First-principles data

[r2SCAN with a full core hole] amorphous oxide of In and Ga in the atomic ratio 2:1, O atom (neighbours Ga at 1.93 Å (which has 4 O), In at 2.10 Å (6 O), In at 2.17 Å (6 O), In at 2.34 Å (7 O)), quenched sample no. 4, free of defects, convolved with a 1 eV broadening function, energies calibrated on the observed peak of ZnO (remark: not checked against measurements; a learned potential made the glass): σ_peak (O K-edge absorption, 1st of 2 peaks) = 1.27 Mb, oxygen K-edge photoabsorption cross section at peak 2 of 2 = 1.13 Mb